DFT results

Crystal	Symmetry	System	Theory	Remark	Result
ferroelectric LiNbO3	R3c	B on O's site	DD-RSH-CAM	a further charge may be stable	highest stable charge q 5 e; lowest stable defect charge state -3 e
α-GeSe	Pnma	As on Ge's site	DD-RSH-CAM	this method missed its lab check	highest stable charge q 1 e; lowest stable defect charge state -1 e
cristobalite-like GeSe2	I-42d	Ta on Ge's site	HSE06 hybrid DFT	this method missed its lab check	highest stable charge q 1 e; lowest stable defect charge state -2 e
ZnTe (zinc telluride)	F-43m, No. 216	Cl in an interstitial position (Cl_i)	HSE06 hybrid DFT	a lower state may be missing; this method missed its lab check	highest stable charge q 1 e; lowest stable defect charge state -1 e
cubic Y2O3	Ia-3	interstitial B	HSE06 hybrid DFT	a lower state may be missing; a further charge may be stable; this method missed its lab check	highest stable charge q 3 e; lowest stable defect charge state -1 e
anatase TiO2	I41/amd	As on O's site	r2SCAN with HSE06 band edges	a further charge may be stable; this method missed its lab check	highest stable charge q 7 e
α-alumina	R-3c, No. 167	Ru-on-Al substitution (Ru_Al)	r2SCAN with HSE06 band edges	-	highest stable charge q 2 e
ordered Hf0.5Zr0.5O2	Cmmm, No. 65	C-on-Hf substitution (C_Hf)	r2SCAN with HSE06 band edges	a further charge may be stable; the carriers may be the host's own; a charge may not be stable	highest stable charge q 4 e
zinc-blende aluminum arsenide	F-43m, No. 216	Mo in an interstitial position (Mo_i)	HSE06 hybrid DFT	a lower state may be missing; this method missed its lab check	highest stable charge q 2 e; lowest stable defect charge state 0.00 e
WO3	P21/c	Ge on W's site	DD-RSH-CAM	a further charge may be stable	highest stable charge q 3 e; lowest stable defect charge state -2 e
diamond cubic silicon	Fd-3m, No. 227	Li in an interstitial position (Li_i)	DD-RSH-CAM	a lower state may be missing; this method missed its lab check	highest stable charge q 1 e; lowest stable defect charge state 0.00 e
zinc-blende InP	F-43m	interstitial F	HSE06 hybrid DFT	a lower state may be missing; this method missed its lab check	highest stable charge q 1 e; lowest stable defect charge state -1 e